When one impact of a neutral 5 eV F atom on surface obtained by adding 13.5 F atoms per nm² to pristine Si(100) with tilted dimers in p(2×2) order (incident along the normal, aimed at a point 0.1 Å from the highest Si atom, on a line that passes 1.30 Å from F 0.8 Å above the top and 1.50 Å from F 0.6 Å above the top, slab at 0 K, depths below the host's highest atom, negative above it) is calculated with r2SCAN molecular dynamics (remark: one trajectory, not a mean), the depth coordinate of the projectile at time 1.2 fs is -3.34 Å, the depth coordinate of the projectile at time 9.8 fs is -2.71 Å, the depth coordinate of the projectile at time 18.3 fs is -2.08 Å, the depth coordinate of the projectile at time 28.9 fs is -1.49 Å, the depth coordinate of the projectile at time 30.4 fs is -1.47 Å and the depth coordinate of the projectile at time 41.3 fs is -1.74 Å.
When one impact of a neutral 25 eV He atom on clean W(100) (incident along the normal, on a line that passes 1.86 Å from W at the top and 1.91 Å from W at the top, slab at 0 K, depths below the host's highest atom, negative above it) is calculated with r2SCAN molecular dynamics (remark: one trajectory, not a mean), the depth coordinate of the projectile at time 12.3 fs is 0.90 Å, the depth coordinate of the projectile at time 14.8 fs is 1.39 Å, the depth coordinate of the projectile at time 38.7 fs is 6.99 Å, the depth coordinate of the projectile at time 49.2 fs is 5.82 Å, the depth coordinate of the projectile at time 91.6 fs is 2.33 Å and the depth coordinate of the projectile at time 149.1 fs is 8.48 Å.